DFT results

| compound | case | functional | calculated electronic band gap [eV] |
|---|---|---|---|
| K2NiF4-type calcium orthogermanate | -1.5% biaxial strain in the (001) plane | HSE06 | 5.32 |